{"formula": "orthorhombic SnSi2Ge3(010) surface", "sg": "Imm2", "case": "18.2 Å slab, dangling bonds saturated with H", "xc": "DFT-LDA", "theoretical bandgap energy [eV]": 0.50}